crystal	symmetry	functional	modulus of rigidity (G) [GPa]	Young's modulus E [GPa]	transverse contraction ratio	crystallographic density D_x [g/cm^3]	bulk modulus under hydrostatic loading [GPa]	universal anisotropy	observed
Sc-Co-Sn compound Sc2CoSn6	Cmmm	r2SCAN meta-GGA	43.6	109	0.26	7.13	73.8	0.26	-
vanadium gallium carbide (V5GaC2)	Immm	r2SCAN meta-GGA	114	294	0.29	6.39	230	0.29	-
Ba2CrO3F	P4/nmm	r2SCAN+U	45.4	117	0.29	6.01	91.8	0.90	-
palladium gallium fluoride (PdGaF6)	P-1	r2SCAN meta-GGA	34.2	81.7	0.20	5.00	41.2	3.5	-
Fe3CrSn2(PO4)6	R3	r2SCAN+U	48.9	128	0.31	3.74	109	0.34	-
Sc12C5S	C2/m	r2SCAN meta-GGA	41.4	106	0.29	3.19	81.7	4.1	-
Sr5(PO4)3Br	P6_3/m	r2SCAN meta-GGA	39.7	101	0.27	4.28	70.3	0.13	-
Ni4AgIn	F-43m	r2SCAN meta-GGA	56.7	152	0.34	9.66	161	0.09	-
PTeCl9	Ima2	r2SCAN+rVV10	6.3	16.4	0.30	2.61	13.7	0.26	-
Sr2GaSn2	C2/m	r2SCAN meta-GGA	21.3	53.8	0.26	5.28	37.6	0.56	-
Ga27As26N	F-43m	r2SCAN meta-GGA	48.3	119	0.23	5.32	74.1	0.43	-
GaIrO4	P21/c	r2SCAN meta-GGA	109	283	0.30	8.72	231	1.7	-
La3SnO	Cmmm	r2SCAN+rVV10	34.0	87.0	0.28	7.04	64.7	0.29	-
Cd2AsCl2	P2_1/c	r2SCAN+rVV10	15.1	40.3	0.33	4.83	39.3	0.59	-
Ag(BF4)F	C2/c	r2SCAN meta-GGA	7.6	20.9	0.37	3.77	20.7	7.9	-
LaMgPd2Al	P4/nmm	r2SCAN meta-GGA	19.4	53.9	0.39	6.45	81.8	0.23	-
Zr3AuCN	P-3m1	r2SCAN meta-GGA	74.0	196	0.32	8.94	182	0.40	-
silver platinum fluoride (Ag2PtF6)	R-3	r2SCAN+rVV10	6.6	19.0	0.43	7.15	36.7	14	-
lanthanum indium telluride (LaInTe2)	Amm2	r2SCAN+rVV10	32.0	79.6	0.24	6.81	51.9	0.50	-
CaIrZnGe	R3m	r2SCAN meta-GGA	34.7	91.2	0.31	7.62	73.9	0.72	-
La-Mg-Ag compound La4MgAg	P4/mmm	r2SCAN meta-GGA	19.0	47.6	0.25	5.86	32.1	1.4	-
rocksalt potassium bromide	-	r2SCAN+rVV10	9.2	23.6	0.28	2.83	17.7	2.7	shear modulus = 7.2 GPa (rocksalt), Young's modulus = 26.9 GPa (cubic, single crystal), Poisson's ratio = 0.3 (rocksalt), density = 2.74 g/cm³ (cubic, single crystal, 298 K), bulk modulus = 15.02 GPa (cubic)
Hf3AlC	Cmcm	r2SCAN meta-GGA	109	264	0.21	11	150	0.13	-
Sr2AlSiP	P21/m	r2SCAN+rVV10	23.8	59.5	0.25	3.08	38.6	0.58	-